Simulation summary

[B2GP-PLYP-D3(BJ)//ωB97X-D3(BJ)] gas-phase DEA channel SiH(SH) + e⁻ → SiH⁻ + SH (remark: not checked against measurements): thermochemical threshold energy at 0 K = 2.61 eV
[r2SCAN+rVV10] initially bare TiN(100), after adsorbing 2.8 Br per nm², reaction 1/2 Br2(g) → Br(surface), 0.71 nm² cell (remark: not checked against measurements): mean reaction energy (from zero up to this coverage) = -2.40 eV, mean reaction energy (from 1.4 per nm² up to this coverage) = -2.27 eV
[RPBE on r2SCAN geometries] Si (space group Fd-3m, #227), Si knock-on, bonded to 4 Si, 144-atom cell at 0 K, kicked about 3° off [211], 22° from pointing at a bonded neighbour, on a line that passes 0.9 Å from the Si atom 2.2 Å ahead, one trajectory after a recoil of 15.7 eV (remark: not checked against measurements): potential energy over the perfect crystal's (at the trajectory's highest frame) = 12.46 eV
[r2SCAN] ZrSi2 (space group Cmcm, #63), substitutional Zr on the Si sublattice paired with a single Si vacancy (remark: not checked against measurements; a lower path may exist): migration volume (along b) = 1.4 Å³, Vineyard attempt frequency (along b) = 9.9 THz, magnitude of the saddle's imaginary frequency (along b) = 1.9 THz
[LAK on r2SCAN geometries] amorphous multicomponent oxide with In, Ga and Zn cations in a mole ratio of 10:1:1, O atom (bonded to 3 In; 2.95 Å from the defect) at an O vacancy holding one H (charge -1; as H on metal; the missing O was bonded to 2 In and 1 Ga; nearest metals Ga at 2.0 Å, In at 2.7 Å, In at 3.0 Å, In at 3.1 Å and In at 3.4 Å) (remark: such values missed their lab check; a learned potential made the glass; it may ionize in a larger cell; metals trap two of the electrons, and in HSE06 such forms are almost never as stable as charge +1; includes a lasting rearrangement of the glass): quadrupole coupling C_Q of ¹⁷O = 5.95 MHz
[r2SCAN+rVV10] M-phase (P21/c) HfO2 (-111) film with 6 layers of metal ions and vacuum on both sides, bare, doped with 2 Dy for Hf and 1 O vacancy per 44 Å² cell, dopants in the second cation layer (remark: this method missed its lab check): segregation energy from the film's middle (negative if favorable) = -0.316 eV per Dy
[ωB97X-D3(BJ)] an intermediate of the gas-phase ligand exchange In(CH3)3 + Al(CH3)2Cl → In(CH3)2Cl + Al(CH3)3, singlet, with both the old and the new bonds: Al-C distance (bond that the reaction forms) = 2.11 Å, Al-C Mayer bond order (bond that the reaction forms) = 0.68
[rev-vdW-DF2] surface reaction hfac(ads) + CH3CH2OH(ads) → Hhfac(ads) + CH3CH2O(ads) on Rh(111), Hhfac: hexafluoroacetylacetone (enol), hfac: hexafluoroacetylacetonate: O-H distance in the transition state (breaking bond) = 1.92 Å, O-H distance in the transition state (forming bond) = 1.01 Å, magnitude of the transition state's imaginary frequency (rigid slab) = 30 cm-1, net Bader charge on the adsorbate in the transition state = -1.06 e, zero-point correction to the forward barrier = -0.05 eV